Computed values

decomposition of surface-bound RuHOF<sub>3</sub> to surface-bound RuOF<sub>3</sub> and hydrogen adatom on Ru(0001)
functional: RPBE//rev-vdW-DF2
remark: this method puts whole depositions too far uphill
ΔE of reaction with adsorbates at infinite separation: -0.53 eV

transfer of one nitrogen atom from adsorbed MoNCl<sub>3</sub> to the Mo/N-terminated β-Mo<sub>2</sub>N(001) surface to leave adsorbed MoCl<sub>3</sub>
functional: r2SCAN+rVV10//rev-vdW-DF2
remark: this method puts whole depositions too far uphill
ΔE of reaction with adsorbates at infinite separation: 0.53 eV

NH<sub>2</sub>/NH-terminated amorphous Si<sub>3</sub>N<sub>4</sub> (4.3 NH<sub>2</sub>/nm², 4.3 NH/nm²), reaction NH2* + EtOH → OEt* + NH3 (EtOH = ethanol), simulation cell cross-section 1.16 nm²
functional: rev-vdW-DF2//r2SCAN+rVV10
remark: not checked against measurements; its edge-sharing tetrahedra may be unusually reactive; one patch of a glass that a learned potential made; the slab has a lower form
energy change of reaction from isolated reactants to adsorbed products: -1.15 eV
reaction energy from the separated reactants to the separated products: -0.68 eV
reaction energy for desorption of the gaseous product: 0.47 eV

NH<sub>2</sub>/NH<sub>3</sub>-terminated AlN(0001), with NH<sub>2</sub> on 3/4 and NH<sub>3</sub> on 1/4 of the topmost Al atoms, reaction N-H* + HfI4 → N-HfI3* + HI, simulation cell cross-section 1.00 nm²
functional: optB88-vdW//r2SCAN+rVV10
remark: not checked against measurements; the adsorbed by-product has given its proton to another atom; the polar slab has an unscreened field
energy change of reaction from isolated reactants to adsorbed products: -1.41 eV
reaction energy for desorption of the gaseous product: 0.42 eV